Computed values

[PBE0-D3(BJ)] the gas-phase reaction SeHI → SeH + I: R(Se-I_LG) in the reactant, LG = leaving group = 2.505 Å, total WMBO to the leaving ligand = 1.01, compliance-based force constant of the bond that breaks = 197 N/m, Bader charge of the leaving ligand in the reactant = -0.03 e, vertical electronic dissociation energy (unrelaxed fragments) = 218 kJ mol⁻¹